First-principles data

compound; symmetry; theory; electronic DOS in a window of about ±0.2 eV centered on the Fermi energy [states/eV per atom]
La₂ScAg₃; No. 123; r2SCAN+D3(BJ)+SOC; 0.915